First-principles data

Compound & Space group & Case & Theory & Remark & Total energy per atom referenced to zero strain [meV/atom] & Uniaxial stress (tension positive) [GPa] \\
\hline
WAl$_5$ & R32 & uniaxial strain ε = +1.2% along [1$\bar{1}$00] & EAM (force field) & doubtful: it relaxed to a cell whose proportions differ from the given one's by over 8% & 0.556 & 0.843 \\